DFT results

Compound  Symmetry  System  Theory  Remark  Result
InGa$_{2}$AlSe$_{6}$  R3  -1.6% biaxial strain parallel to (0001)  DFT-PBEsol  doubtful  average DOS within approximately ±0.2 eV of the Fermi level 0.011 states/eV per atom
W$_{2}$CuPt  Pmm2  fixed W$_{2}$IrPt cell  DFT (LDA)  -  average DOS within approximately ±0.2 eV of the Fermi level 0.554 states/eV per atom; ⟨v$_{F}$⟩ 3.949 10⁵ m/s
ordered Au$_{3}$Sn$_{0.5}$Ge$_{0.5}$  Pmm2  -2.4% biaxial strain parallel to (001)  r2SCAN+SOC  -  average DOS within approximately ±0.2 eV of the Fermi level 0.287 states/eV per atom
Ni4PtSi3  R3  on the lattice of Ni4GeSi3  DFT-PBE  -  average DOS within approximately ±0.2 eV of the Fermi level 0.478 states/eV per atom
TaWSSe$_{3}$  P3m1  +0.75% biaxial strain parallel to (0001)  DFT (LDA)  -  average DOS within approximately ±0.2 eV of the Fermi level 0.445 states/eV per atom
Ta$_{2}$HfSi$_{6}$  C222  fixed Ta$_{2}$VSi$_{6}$ cell  LAK  -  average DOS within approximately ±0.2 eV of the Fermi level 0.181 states/eV per atom
IrAgCu  Imm2  pressurized to 3 GPa  rSCAN  -  average DOS within approximately ±0.2 eV of the Fermi level 0.631 states/eV per atom; ⟨v$_{F}$⟩ 5.118 10⁵ m/s
MnNbP$_{2}$  P$\bar{3}$m1  -  DFT-PBE  -  average DOS within approximately ±0.2 eV of the Fermi level 0.577 states/eV per atom; ⟨v$_{F}$⟩ 3.083 10⁵ m/s; spin polarization P close to the Fermi level -12.58 %; max. atomic spin moment m$_{s}$ 2.058 Bohr magnetons